First-principles data

La2(SO4)(SeO3)2 [C2/c] / r2SCAN / bulk modulus B0: 57 GPa
ZrTiS3 [#148] / LDA / magnetic moment per atom: 0.0 μB/atom